Q: What does DFT-r2SCAN give for an In atom (bonded to 5 O; 2.72 Å from the defect) at an O vacancy with one H 2.8 Å away (charge -1; as H on metal; the missing O was bonded to 2 In and 2 Ga; the metals nearest to the vacant site are In at 1.8 Å, Ga at 1.9 Å, In at 2.2 Å, Ga at 2.5 Å and Ga at 3.6 Å) in amorphous In-Ga oxide (In:Ga = 2:1) (remark: not checked against measurements; a learned potential made the glass; metals trap two of the electrons, and in HSE06 such forms are almost never as stable as charge +1; includes a lasting rearrangement of the glass; without the cell's charged background, about 0.2 eV higher per unit of positive charge; with the core hole its sign may differ)?
A: The ΔEB(In 1s, initial state) with respect to the pristine-film In average is 0.45 eV and the In 1s binding energy shift in the initial-state approximation, relative to the same atom without the defect is 0.37 eV.

Task: estimate the DFT-r2SCAN result for an In atom (neighbours O at 2.07, 2.10, 2.12, 2.14 and 2.19 Å; nearest metal In at 3.14 Å; 2.56 Å from the defect) at interstitial H (charge +1; as a hydroxyl; nearest metals Zn at 2.5 Å, In at 2.6 Å, In at 2.6 Å, In at 3.0 Å and Zn at 3.2 Å) in a-InZnO (In:Zn = 5:1) (remark: not checked against measurements; a learned potential made the glass; without the cell's charged background, about 0.2 eV higher per unit of positive charge; with the core hole its sign may differ).
Answer: ΔEB(In 1s, initial state) with respect to the pristine-film In average 0.14 eV and In 1s binding energy shift in the initial-state approximation, relative to the same atom without the defect 0.39 eV

Task: estimate the DFT-r2SCAN result for an In atom (neighbours O at 1.99, 2.09, 2.12 and 2.49 Å; H at 1.77 Å; nearest metal Zn at 2.94 Å; 1.77 Å from the defect) at an O vacancy holding one H (charge +1; as H on metal; the missing O was bonded to 2 In and 2 Zn; nearest metals In at 1.8 Å, In at 2.1 Å, Zn at 2.4 Å, Zn at 2.7 Å and Zn at 2.9 Å) in amorphous InGaZnO_x (In/Ga/Zn molar ratio 5/1/6) (remark: not checked against measurements; a learned potential made the glass; includes a lasting rearrangement of the glass; without the cell's charged background, about 0.2 eV higher per unit of positive charge; with the core hole its sign may differ).
Answer: ΔEB(In 1s, initial state) with respect to the pristine-film In average 0.31 eV and In 1s binding energy shift in the initial-state approximation, relative to the same atom without the defect 0.62 eV

Task: estimate the DFT-r2SCAN result for an In atom (neighbours O at 2.11, 2.15, 2.21 and 2.32 Å; H at 1.80 Å; nearest metal Zn at 3.01 Å; 1.8 Å from the defect) at an O vacancy holding two H (charge 0; as two H on metals; the missing O was bonded to 1 In and 3 Zn; nearest metals Zn at 1.9 Å, Zn at 2.0 Å, In at 2.1 Å, Zn at 2.7 Å and Zn at 2.9 Å) in a-InZnO (In:Zn = 1:2) (remark: not checked against measurements; a learned potential made the glass; with the core hole its sign may differ).
Answer: ΔEB(In 1s, initial state) with respect to the pristine-film In average 0.28 eV and In 1s binding energy shift in the initial-state approximation, relative to the same atom without the defect -0.21 eV

Q: What does DFT-r2SCAN give for an In atom (bonded to 5 O and 1 H; to 6 O without the defect; 1.93 Å from the defect) at interstitial H (charge -1; as H on metal; nearest metals In at 1.8 Å, In at 1.9 Å, Zn at 2.8 Å, Ga at 2.9 Å and Zn at 3.2 Å) in amorphous InGaZnO_x (In/Ga/Zn molar ratio 5/1/3) (remark: not checked against measurements; a learned potential made the glass; usually not the lowest form at this charge; without the cell's charged background, about 0.2 eV higher per unit of positive charge; with the core hole its sign may differ)?
A: The ΔEB(In 1s, initial state) with respect to the pristine-film In average is -0.20 eV and the In 1s binding energy shift in the initial-state approximation, relative to the same atom without the defect is 0.27 eV.